Simulation summary

Task: estimate the r2SCAN+rVV10 result for an isolated Ni adatom on Al(111) under 3% biaxial compressive strain.
Answer: shortest distance to an Al atom at the transition state of the lowest-barrier hop 2.23 Å, vertical distance above the clean surface's outermost atom at the saddle of the minimum-barrier hop 1.50 Å, Bader partial charge at the lowest-barrier hop's transition state -1.75 e and abs(μ_spin) on the adatom (Hirshfeld, easiest-hop saddle) 0.00 μ_B

Q: What does dielectric-dependent r2SCAN hybrid on r2SCAN geometries give for Li_i at the Ga core of the perfect 60° dislocation in gallium phosphide in F-43m (Burgers vector 1/2⟨110⟩, line along ⟨110⟩, glide plane (111), core structure: glide set, with a 5/7 ring and a single period, one defect per 15.4 Å of line) (remark: the same calculation in r2SCAN missed its lab check in Si; the core shifts or is rebuilt, so it depends on the defects' spacing; includes the potential of a charged line, which depends on the cell)?
A: The defect–dislocation interaction energy at E_F = E_g/2 above the VBM, attraction counted as positive, charge -1 at the core and +1 in bulk is 0.23 eV.

Task: estimate the r2SCAN + T-matrix result for the point defect O_i in boron nitride in F-43m (q = -2) (remark: not checked against measurements; the defect's scattering is probably a little low; a charged defect's resonance can depend on the cell's size).
Answer: lowest phonon resonance frequency (sharp or broad resonance) in the scattering phase shifts 9.8 THz

Task: estimate the rev-vdW-DF2 result for the reaction Rh(C2H4)2(acac)* + H* → Rh(C2H4)2* + Hacac* on Rh(111) precovered with 10.2 H per nm² (1.57 nm² cell, Hacac: acetylacetone (enol), acac: acetylacetonate) (remark: this method missed its lab check on clean surfaces' barriers; only an estimate, as no saddle converged).
Answer: activation energy E_a (reference: reactants adsorbed separately) 1.10 eV

Task: estimate the HISS result for a Si dangling bond (backed by two Si and one Ge) with P in place of the Si near the interface of SiO2 on Si0.5Ge0.5(001) strained to Si (0.8 Å from interface 2 on the Si0.5Ge0.5 side) (remark: one site in one model; not checked against measurements).
Answer: passivation reaction energy (negative if exothermic) exchanging atoms with black P and Si (Fermi level at mid-gap of Si0.5Ge0.5) -1.28 eV

Task: estimate the PBEsol result for diffusion of interstitial Pd in ZB gallium arsenide (path: the lowest for long-range travel, charge 0) (remark: an unconfirmed saddle).
Answer: E_mig 0.03 eV

Q: What does PBEsol ΔSCF on r2SCAN+rVV10 geometries give for an Al atom (in C2H6Al; bonded to 2 C, and to O of the surface) of the adsorbed product of the step O-H* + AlMe3 → O-AlMe2* + CH4 on Si0.5Ge0.5(100) surface with OH bound to the Si atom and H to the Ge atom of each dimer, on alternating sides of the row (coverage = 0.82/nm2) (remark: not checked against measurements; one random arrangement of the alloy; the product may have lower forms)?
A: The ΔBE(Al 2p3/2) vs. Al bonded to 3 C in AlMe3(g) is -0.84 eV.

Task: estimate the HSE06 ΔSCF on r2SCAN geometries result for an O atom (neighbours Ga at 1.86 Å (which has 3 O), Ga at 1.91 Å (5 O), Ga at 1.96 Å (5 O); 2.92 Å from the defect) at interstitial H (charge -1; as H on metal; nearest metals Ga at 1.5 Å, Ga at 2.5 Å, Ga at 2.8 Å, Ga at 2.9 Å and Ga at 2.9 Å) in amorphous ternary oxide containing gallium and zinc in a mole ratio of 5 to 1 (remark: not checked against measurements; a learned potential made the glass; usually not the lowest form at this charge; includes a lasting rearrangement of the glass; without the cell's charged background, about 0.2 eV higher per unit of positive charge).
Answer: O 1s chemical shift in binding energy, referenced to the average of all O sites in the defect-free film -0.60 eV